DFT results

Calculations on the neutral potassium vacancy (V_K) in rhombohedral KNaI2 (R-3m) (supercell of 28 atoms) with mBJ yield a computed widest gap near the Fermi level of 5.648 eV and a computed gap between filled and empty levels of 0.000 eV.

With DFT-LDA, we obtain for cubic In4Sb3P (P-43m) a density of 5.670 g/cm³, a mean distance to the nearest neighbour of 2.660 Å, a lattice constant a of 6.304 Å, a mean distance from P to its 4 nearest neighbours of 2.587 Å and a mean distance from Sb to its 4 nearest neighbours of 2.781 Å.